## Cu2ZnGeSe4 [I-4], -2.25% biaxial strain in the (001) plane
PET-OMat-S+D3(BJ) (machine-learned potential) results
strain energy: 5.152 meV atom⁻¹
half-trace of the in-plane stress tensor (compression negative): -1.732 GPa

## ZrO2 [P42/nmc], uniaxially strained by -2% along [110]
DFT (PBEsol) results
strain energy: 6.203 meV atom⁻¹
uniaxial tensile stress (negative in compression): -8.652 GPa

## CaZnO2 [P3m1], -1.5% biaxial strain in the (11-20) plane
DFT-LDA results
strain energy: 2.274 meV atom⁻¹
half-trace of the in-plane stress tensor (compression negative): -1.530 GPa

## HfGe2Si3N8 [C2], -2% biaxial strain parallel to (001)
DFT (PBEsol) results
strain energy: 11.01 meV atom⁻¹
half-trace of the in-plane stress tensor (compression negative): -8.225 GPa

## ZrHfO4 [P-4m2], shear strain of +3% between the [001] and [110] directions
DFT (PBEsol) results
strain energy: 0.925 meV atom⁻¹
shear stress τ: 0.912 GPa

## Y2ScIn3N6 [C2], +1.6% uniaxial strain along [001]
DFT (PBEsol) results
strain energy: 2.618 meV atom⁻¹
uniaxial tensile stress (negative in compression): 4.104 GPa

## ThCr2Si2-type Pd2BaAs2, +3.6% biaxial strain parallel to (001)
PET-MAD-S 1.6 (machine-learned potential) results
strain energy: 18.55 meV atom⁻¹
half-trace of the in-plane stress tensor (compression negative): 3.632 GPa

## Pd [Fm-3m], -2% biaxial strain parallel to (001)
MEAM (force field) results
strain energy: 6.115 meV atom⁻¹
half-trace of the in-plane stress tensor (compression negative): -3.529 GPa

## Co2GeSi [P21], +3% biaxial strain parallel to (001)
DFT (PBEsol) results
strain energy: 20.52 meV atom⁻¹
half-trace of the in-plane stress tensor (compression negative): 9.292 GPa

## GeSi2N4 [Cc], +0.5% biaxial strain in the (010) plane
GFN1-xTB (tight binding) results
strain energy: 0.549 meV atom⁻¹
half-trace of the in-plane stress tensor (compression negative): 1.660 GPa

## Al3Ga3Fe2 [P2/m], +0.5% biaxial strain parallel to (001)
PET-OMat-S (machine-learned potential) results
strain energy: 0.465 meV atom⁻¹
half-trace of the in-plane stress tensor (compression negative): 0.941 GPa

## In2Sc2YN5 [R3m], +1.5% [11-20] uniaxial strain, lateral dimensions fixed
PET-OMAD-S (machine-learned potential) results
strain energy: 2.853 meV atom⁻¹
uniaxial tensile stress (negative in compression): 4.925 GPa

## SnMnNP [P3m1], uniaxially strained by -1% along [1-100]
MACE-MPA-0 (machine-learned potential) results
strain energy: 0.251 meV atom⁻¹
uniaxial tensile stress (negative in compression): -0.490 GPa

## Zn2Ni5Fe3 [P4/mmm], +1.5% biaxial strain in (001), no Poisson relaxation
PET-OMat-S (machine-learned potential) results
strain energy: 5.186 meV atom⁻¹
half-trace of the in-plane stress tensor (compression negative): 4.641 GPa

## Al2Nb3Ti3C4 [P3m1], +1% biaxial strain parallel to (0001)
PET-OMAD-S (machine-learned potential) results
strain energy: 2.574 meV atom⁻¹
half-trace of the in-plane stress tensor (compression negative): 3.177 GPa

## rocksalt TaC, uniaxially strained by -1% along [111]
PET-OMat-S (machine-learned potential) results
strain energy: 1.158 meV atom⁻¹
uniaxial tensile stress (negative in compression): -3.473 GPa